{"formula": "CdS", "sg": "P63mc", "case": "wurtzite, uniaxial tension along [2-1-10], all other stress components relaxed", "xc": "DFT-r2SCAN", "E_strain at tensile strain ε = 20% [meV/atom]": 107.0, "E_strain at tensile strain ε = 20.6% [meV/atom]": 111.6, "E_strain at tensile strain ε = 21.2% [meV/atom]": 116.1}
{"formula": "the reactant complex of the gas-phase ligand exchange TaCp(CO)4 + AlCl3 → TaCl(CO)4 + AlCpCl2", "case": "singlet", "xc": "r2SCAN-D4//ωB97X-D3(BJ)", "remark": "not checked against measurements", "H_rel (298 K, separated reactants as zero) [kJ mol⁻¹]": -76.2}
{"formula": "ceria (CeO2)", "case": "iridium incorporated on the cerium sublattice (IrCe)", "xc": "DFT-r2SCAN", "remark": "this charge state isn't settled", "minimum Ir–O interatomic distance in charge state -1 [Å]": 2.11, "displacement of Ir from the lattice site in charge state -1 [Å]": 0.00, "minimum Ir–O interatomic distance in charge state -3 [Å]": 1.99, "displacement of Ir from the lattice site in charge state -3 [Å]": 1.33}
{"formula": "OH/NH-terminated β-Si3N4(0001) with 6.0 OH nm⁻² and 6.0 NH nm⁻²", "case": "surface O atom (bonded to Si, and to Al of the adsorbate; accepting 2 H bonds from N; 0.1 Å below the adsorbate-free surface's top heavy atom) beside intact adsorbed AlCl3, at a coverage of 0.67/nm²", "xc": "PBEsol ΔSCF on r2SCAN+rVV10 geometries", "remark": "its lab check passed, but had no case like this; the surface is metastable, as it has a lower form; a bond of the surface opens", "O 1s core ionization energy (relative to the vacuum level of the surface with no adsorbate, calibrated using one experimental peak) [eV]": 536.93}
{"formula": "aminated monoclinic HfO2(001), with 3.8 bridging NH2 and 3.8 bridging OH per nm²", "case": "band of the bend of OH bonded to two Hf (the 3rd highest in wavenumber of 3 such; 2 modes per cell) at the reacting site after the step N-H* + MoO2Cl2 → N-MoO2Cl* + HCl, 1.1 nm² cell", "xc": "rev-vdW-DF2", "remark": "not checked against measurements; the product may have lower forms", "IR intensity per cell from the dynamic dipole normal to the surface [km/mol]": 32}
{"formula": "amorphous indium-zinc oxide (2:1 In:Zn)", "case": "In atom (bonded to 6 O; 2.78 Å from the defect) at interstitial H (charge +1; as a hydroxyl; nearest metals In at 2.5 Å, In at 2.6 Å, Zn at 2.7 Å, In at 2.8 Å and Zn at 2.9 Å)", "xc": "DFT-r2SCAN", "remark": "not checked against measurements; a learned potential made the glass; without the cell's charged background, about 0.2 eV higher per unit of positive charge; with the core hole its sign may differ", "initial-state In 1s binding energy relative to the average for indium in the defect-free film [eV]": 0.26, "defect-induced initial-state shift in the In 1s binding energy of the same atom [eV]": 0.17}
{"formula": "ordered Mg0.75Cd0.25Te", "sg": "P-43m", "case": "iridium incorporated on the cadmium sublattice (IrCd), ordered structure, atoms exchanged with the bulk elements", "xc": "DFT-HSE06", "remark": "a hybrid suits this metal reservoir poorly; not checked against measurements", "formation energy with the Fermi level at midgap [eV]": 2.98, "defect charge state q (EF at midgap) [e]": 0.00, "defect formation energy at the valence band maximum (q = +2) [eV]": 2.19, "defect formation energy at the valence band maximum (q = +1) [eV]": 2.33, "defect formation energy at the valence band maximum (q = 0) [eV]": 2.98, "defect formation energy at the valence band maximum (q = -1) [eV]": 5.03}
{"formula": "vacuum-separated ZrO2 (-111) slab containing 6 cation layers and constructed from the monoclinic structure (space group P21/c)", "case": "both faces carrying 2 H2O each, Gd-doped (2 Gd for Zr, 1 V_O) per 44 Å² cell, dopants just beneath the outermost cation layer", "xc": "PBEsol on r2SCAN+rVV10 geometries", "remark": "the same calculation in r2SCAN+rVV10 missed its lab check", "dopant segregation energy ΔE_seg from the slab centre (negative when favoured) [eV per Gd]": -0.257}
{"formula": "H-terminated Si(001)-(2×1) except at the reaction site", "case": "reaction GeH3C4H9(g) → GeH2C4H9* + H* (dissociative adsorption) at neighbouring atoms of two dimers in one row (bare Si and bare Si), A = 2.36 nm² per surface cell", "xc": "RPBE//r2SCAN+rVV10", "remark": "r2SCAN+rVV10 missed its lab check on barriers; the saddle may be that of another motion", "surface reaction barrier from the adsorbed reactant, E_act [eV]": 0.00, "relative energy of the transition state (zero = separated reactants) [eV]": 0.09, "barrier for the reverse reaction [eV]": 2.12, "ΔE‡_overall, largest rise from any state to a subsequent one [eV]": 0.09}
{"formula": "MoS2", "sg": "P63/mmc", "case": "2H polytype, [10-10] uniaxial tension, all other stress components zero", "xc": "optB88-vdW", "true axial stress σt under 1% tensile strain [GPa]": 1.91, "true axial stress σt under 2.5% tensile strain [GPa]": 4.60, "true axial stress σt under 5% tensile strain [GPa]": 8.60, "true axial stress σt under 7.5% tensile strain [GPa]": 12.0, "true axial stress σt under 10% tensile strain [GPa]": 15.0, "true axial stress σt under 12.5% tensile strain [GPa]": 17.5}
{"formula": "a-In–Ga–Zn–O with cation ratio In:Ga:Zn = 5:1:6", "case": "Zn atom (neighbours O at 2.00, 2.01, 2.05, 2.16 and 2.17 Å; nearest metal Zn at 2.85 Å), melt-quench model no. 5, without defects", "xc": "HSE06 ΔSCF on r2SCAN geometries", "remark": "not checked against measurements; a learned potential made the glass", "Zn 2p core-level shift (CLS) from the mean Zn binding energy in the pristine film [eV]": -0.26}
{"formula": "4H-SiC", "sg": "P63mc", "case": "chlorine–hydrogen complex (Cl_C–H_i), cubic-like C lattice site (k), N↑ − N↓ = 1 at charge +1 and 0 at charge 0 (moments in μB), local-minimum but not lowest-energy structure at charge 0", "xc": "DFT-HSE06", "remark": "depends on the cell's size; from an extrapolated curve; such barriers missed their lab check, and real ones can be far lower", "classical barrier to hole trapping by the defect in charge state 0, from configuration-coordinate curves [eV]": 2.35}
{"formula": "Ta4N5", "sg": "I4/m", "case": "dissolved In, rich limits set by the pure elements or spontaneous vacancies, ignoring other compounds", "xc": "DFT-r2SCAN", "remark": "not checked against measurements; this route is in doubt", "activation energy for interstitial diffusion at equilibrium under Ta-rich conditions, referenced to the most stable site [eV]": 4.95, "activation energy for interstitial diffusion at equilibrium under N-rich conditions, referenced to the most stable site [eV]": 6.61}
{"formula": "bare Ru(0001) slab", "case": "surface Ru atom (bonded to H and 9 Ru; level with the adsorbate-free surface's top heavy atom) beside intact adsorbed Hf(OiPr)4, at a coverage of 0.63/nm²", "xc": "r2SCAN on r2SCAN+rVV10 geometries", "ground-state QTAIM charge of Ru [e]": -0.01, "final-state Bader charge of Ru, including the core-hole charge [e]": -0.28}
{"formula": "the aqueous cleavage of the Si-N bond of Si(CH3)2(NH2)-NHSiH3 (a cluster model of SiCN) by two HF", "case": "3 further explicit waters, etchant at 1 mol/L, its parts already together, associative path", "xc": "r2SCAN-D4/SMD//B3LYP-D4", "remark": "this method missed its lab check", "ΔG of the product complex vs. separated reactants (25 °C) [kJ mol⁻¹]": -78.7}
{"formula": "InF3(01-12) facet", "case": "reaction In* + 3 F* + 2 THF(g) → In vacancy + InF3(THF)2(g) at a top In atom (originally bonded to 6 F), surface area of 1.17 nm² per cell", "xc": "ωB97M-V//r2SCAN+rVV10", "remark": "not checked against measurements", "energy of the overall reaction per atom removed [eV]": 2.51}
{"formula": "one Pb atom on free-standing monolayer 1T-PtS2 with one S vacancy in the upper face", "case": "where it lands from above", "xc": "r2SCAN+rVV10", "q_Bader(Pb) [e]": 0.84, "site-projected moment of Pb (Hirshfeld scheme) [μB]": 0.15, "net spin moment [μB]": 2, "shortest Pb–Pt distance d_min [Å]": 2.85}
{"formula": "near-interface H interstitial at coherently strained In0.5Ga0.5P on GaAs(001)", "case": "7.1 Å from interface 1 on the GaAs side, q = +1: bonded to 1 As and 1 Ga, q = -1: bonded to 1 Ga", "xc": "DFT-r2SCAN", "remark": "one site in one model; the same calculation in HSE06 missed its lab check", "effective correlation energy U (negative for negative-U behavior), charge state 0 [eV]": -0.72}
{"formula": "AlN(10-10) terminated by Al–NH2 and N–H groups (one per surface Al and N, respectively)", "case": "reaction N-H* + N-Ti(NH2)3* → (N)2Ti(NH2)2* + NH3 (condensation; following N-H* + TiCl4 → N-TiCl3* + HCl and then N-TiCl3* + NH3 → N-TiCl2(NH2)* + HCl and then N-TiCl2(NH2)* + NH3 → N-TiCl(NH2)2* + HCl and then N-TiCl(NH2)2* + NH3 → N-Ti(NH2)3* + HCl; the grafted Ti is bonded to one NH and one NH2 of the surface), in-plane supercell area of 0.93 nm²", "xc": "r2SCAN+rVV10", "remark": "not checked against measurements", "energy of the separated products relative to the initial state [eV]": 0.76, "ΔE_rxn,sep at the best site found [eV]": -0.20, "energy change to the adsorbed products, before desorption [eV]": -0.13, "energy of desorption of the volatile reaction product [eV]": 0.89}
{"formula": "sinoite (Si2N2O)", "case": "boron–boron complex (BSi–BSi), charge -1, spin 1/2, about C1 symmetry, nucleus: O with 1 B at 1.46 Å and 1 Si at 1.61 Å, 2.47 Å from the atom with the most spin", "xc": "DFT-HSE06", "p-projected spin magnetization within the atom's PAW sphere [electrons]": 0.024}
{"formula": "[Mn(C2H7O7P2)(H2O)4]⁺ in aqueous solution", "case": "octahedral, sextet, ligand bound by 2 phosphoryl O, protonated at alcohol O and phosphoryl O ×3; ligand, in any protonation state: 1-hydroxyethane-1,1-diphosphonate", "xc": "ωB97M-V/SMD//B3LYP-D4 with no outer waters", "WBO_min(Mn–O_P)": 0.16, "WBI_max(Mn–O_P), ligand phosphoryl O": 0.19, "Wiberg bond order between Mn and coordinated water": 0.15}
{"formula": "hydroxylated hexagonal La2O3(0001), with 10.0 OH per nm²", "case": "N atom (in C6H18N3Zr; bonded to 2 C and Zr; accepting an H bond from O; one of 3 alike) of the adsorbed product of the step O-H* + Zr(NMe2)4 → O-Zr(NMe2)3* + HNMe2, coverage 0.83 per nm²", "xc": "r2SCAN ΔSCF on r2SCAN+rVV10 geometries", "remark": "not checked against measurements; one of several forms of this termination; the surface is metastable, as it has a lower form; the product may have lower forms; a little less sure, as it converged slowly", "N 1s CLS (reference: N coordinated to 2 C and 1 Zr in a free Zr(NMe2)4 molecule) [eV]": -1.91, "ΔBE_FS(N 1s) vs. N bonded to 2 C and Zr in gas-phase Zr(N(CH3)2)4 [eV]": -0.84}
{"formula": "Ir", "sg": "Fm-3m", "case": "H adatom on the (111) surface, step-bound H* with 1 Ir of the edge row in its first shell, 1 H* per 8.1 Å of close-packed B step (triangular microfacet), unreconstructed vicinal (332), 12.5 Å terraces", "xc": "DFT-PBEsol", "remark": "not checked against measurements", "energy relative to the most stable terrace site [eV]": -0.04}
{"formula": "one W adatom at the triangular-microfaceted B step of the Mg(0001) surface", "xc": "r2SCAN+rVV10", "remark": "this method missed its lab check on metal adatoms; the adatom is metastable, as it's lower once it enters or rearranges the surface; functionals disagree on its spin", "E_ads(step foot) relative to the gas-phase atom (negative = exothermic) [eV]": -3.440}